rev-vdW-DF2 predicts that the (1 1 0) surface plane of La2InGa (space group Fm-3m) (10.8 Å thick) (remark: doubtful: it includes the strain energy of another functional's geometry) has a surface energy of 0.9 J/m².
DFT-PBEsol gives the (0 0 1) surface plane of CoNi2Sn4 (space group C2/m) (15.0 Å thick) a surface energy of 1.0 J/m².
DFT (LDA) gives F substituting for O in IrO2 (space group Pa-3) (1 in 16) a density of states within about 0.4 eV of the Fermi level of 0.606 states/eV per atom.
DFT-PBEsol gives the (11-20) surface of Co2N (space group P-31m) (6.9 Å film) (remark: doubtful) a mean distance to the nearest neighbour of 1.820 Å, a distance between the film's outermost nuclei of 5.734 Å and a shortest distance between two atoms of 1.772 Å.
PBEsol+DMFT predicts that Sn substituting for Mn in B2 NiMn (space group Pm-3m) (1 in 16) has a largest lasting moment of a d shell in the paramagnet of 3.663 μB and a largest instantaneous moment of a d shell of 3.791 μB.
hybrid DFT (HSE06) gives Ag substituting for Pt in BaPtSnGe2 (space group I4mm) (1 in 5) a density of states within about 0.4 eV of the Fermi level of 0.299 states/eV per atom.
Stillinger-Weber (force field) predicts that Hg3Cd3Se2Te4 (space group Pmm2) has a volume of 32 Å³ per atom.
AM05 predicts that Br substituting for Cl in RbRuCl6 (space group R-3m) (1 in 24) has a net spin moment of the cell of 0.000 μB and a largest spin moment on one atom of 1.799 μB.
hybrid DFT (HSE06) gives SrCaAs2P4 (space group P1) an elastic Debye temperature of 325.9 K.
hybrid DFT (HSE06) gives the Fe(Ti) defect in A15 Ti3Au (1-in-24 replacement) (remark: doubtful: the cells may be in different spin or electronic states, so their differences needn't come from the stated change) a substitution energy of -0.5 eV.
HSE12s gives Ru6Pt (space group R-3m) a calculated band gap of 0.0 eV.
DFT (r2SCAN) gives the Cl(O) defect (next to 1 Cr and 2 Sc) in Sc2IrCrO8 (space group Cmmm) (Cl doping level: 12.5%) (remark: doubtful) a lattice constant a of 7.008 Å, a lattice constant b of 6.608 Å, a lattice constant c of 6.227 Å, a mean distance from the doped site to its 3 nearest neighbours of 2.375 Å and a change in volume per atom of 8.580 %.
PBEsol+D3 predicts that the (11-20) surface of Rb4SSe (space group R-3m) (11.0 Å film) has a calculated band gap of 1.3 eV.
AM05 predicts that the V(Rb)^0 defect in Rb2AgAuH6 (space group I4/mmm) (40 atoms per supercell, pure elements as reference) (remark: doubtful: it includes the strain energy of another functional's geometry) has a formation energy of 3.4 eV.
HSE12 gives the (0 1 0) surface plane of Cd3S2Se (space group Fdd2) (6.3 Å thick) an electron affinity of 3.7 eV.
r²SCAN+D3(BJ) predicts that Hf3TaS2Se6 (space group P2/m) has a formation energy of -1.5 eV per atom.
SCAN+rVV10 gives the (11-20) surface plane of Mg3Pd (space group P63/mmc) (11.5 Å thick) (remark: doubtful: it includes the strain energy of another functional's geometry) a surface energy of 1.1 J/m².
DFT (r2SCAN) gives the V(Zn)^0 defect (next to 1 Co, 1 Mg and 12 Zn) in MgCoZn11 (space group P-1) (periodic cell with 26 atoms) (remark: doubtful: a label or description may not fit the structure that was computed) a density of states within about 0.4 eV of the Fermi level of 0.314 states/eV per atom.
DFT (r2SCAN) gives the Re(Mo) defect in TaMoNiAl (space group F-43m) (Re doping level: 12.5%) a lattice constant a of 6.162 Å, a mean distance from the doped site to its 8 nearest neighbours of 2.658 Å and a change in volume per atom of -0.198 %.
r²SCAN+SOC predicts that the Pt(i)^0 defect in Pt4CuSe8 (space group R-3m) (periodic cell with 26 atoms) has a density of states within about 0.4 eV of the Fermi level of 0.237 states/eV per atom.
DFT (r2SCAN) gives the (10-10) surface plane of Sc6IrAs2 (space group P-62m) (19.0 Å thick) a density of states within about 0.2 eV of the Fermi level of 1.037 states/eV per atom.
DFT (r2SCAN) gives MgNbIrNi (space group F-43m) a lattice constant a of 6.190 Å.
DFT (r2SCAN) predicts that ZrTaO4 (space group P21/c) has a volume of 12 Å³ per atom.
hybrid DFT (HSE06) gives a neutral La interstitial in LaZr2NbO8 (space group I-4) (24-atom cell) a calculated widest gap near the Fermi level of 2.727 eV and a calculated gap between filled and empty levels of 0.000 eV.
PET-OMat-S (machine-learned potential) gives Fe6Co2PdPtNi6 (space group Fmm2) a transverse speed of sound in a polycrystal of 2.793 km/s and an elastic Debye temperature of 404.6 K.
rVV10 predicts that a sheet of AgCrP2S6 (space group P2/c) (2 layers) (remark: not the ground state) has a magnetic moment of 0.3 μB per atom.
HISS predicts that the H(N) defect (next to 2 W and 3 Zr) in ZrWN2 (space group P-6m2) (1-in-16 replacement) has a density of states within about 0.4 eV of the Fermi level of 0.264 states/eV per atom.
DFT (LDA) predicts that Hg2SiTe4 (space group I-42m) (remark: doubtful: it includes the strain energy of another functional's geometry) has a formation energy of 0.0 eV per atom.
DFT (LDA) gives the Cu(Mg) defect in MgSc2MnO6 (space group R-3) (1-in-4 replacement) a net spin moment of the cell of 13 μB and a largest spin moment on one atom of 2.870 μB.
DFT-PBEsol predicts that the Au(Al) defect (site 1 of 3) in MnAl6 (space group Cmcm) (1-in-24 replacement) has a substitution energy of -0.2 eV.
optPBE-vdW gives SrMnSn (space group P4/nmm) a largest spin moment on one atom of 3.754 μB.
hybrid DFT (HSE06) gives the (1 0 0) surface plane of TaNbSn (space group I4mm) (8.8 Å thick) (remark: doubtful: it includes the strain energy of another functional's geometry) a surface energy of 2.3 J/m².